Calculated properties

LaGdCu₂O₂S₂ (P4mm) by HSE -> calculated lowest direct bandgap 2.75 eV
CuInI₂Br₂ (P1) by HSE -> calculated lowest direct bandgap 2.48 eV, calculated Eg^SOC 2.34 eV, calculated minimum direct band gap with spin-orbit coupling 2.34 eV
PbSn₂Br₆ (R3̄m) by HSE -> calculated lowest direct bandgap 2.88 eV, calculated Eg^SOC 2.47 eV, calculated minimum direct band gap with spin-orbit coupling 2.63 eV
Mn₂PdO₆ (P3̄1m) by HSE -> calculated lowest direct bandgap 3.41 eV